With hybrid DFT (HSE06), we obtain for a complex of a W atom occupying an In lattice site and a vacant Ga site (W$_{In}$–Vac$_{Ga}$) in InGaZnO$_{4}$ (IGZO) (P2/m) (Ga and Zn ordered in rows, charge +2, spin 1, on the In site with 6 O at a mean 2.19 Å, about C1 symmetry, nucleus: W with 7 O at 1.79 to 2.44 Å, part of the defect, 4.5 Å from the atom with the most spin) (remark: transition-metal guests' couplings missed their lab check; the PAW potential made test molecules' isotropic parts too large; the isotropic part lacks core polarization; in a test radical the isotropic part was over 25% off the all-electron value) a principal ¹⁸³W hyperfine coupling constant (smallest in magnitude) of 0.03 MHz, an intermediate-magnitude principal value of A(¹⁸³W) of 0.05 MHz and a largest-magnitude ¹⁸³W HFC principal component of 0.13 MHz. With hybrid DFT (HSE06), we obtain for W at an interstitial site (W$_{i}$) in monoclinic hafnia (P2$_{1}$/c) (charge -1, spin 1/2, about C1 symmetry, nucleus: W with 5 O at 2.11 to 2.28 Å and 2 Hf at 2.55 to 2.58 Å, part of the defect and with the most spin) (remark: transition-metal guests' couplings missed their lab check; much of the isotropic part may be the PAW potential's error; the PAW potential made test molecules' isotropic parts too large; the orbital term is left out, and may be large; the isotropic part lacks core polarization; in a test radical the isotropic part was over 25% off the all-electron value) a principal ¹⁸³W hyperfine coupling constant (smallest in magnitude) of 7.52 MHz, an intermediate-magnitude principal value of A(¹⁸³W) of -30.9 MHz and a largest-magnitude ¹⁸³W HFC principal component of -80.9 MHz.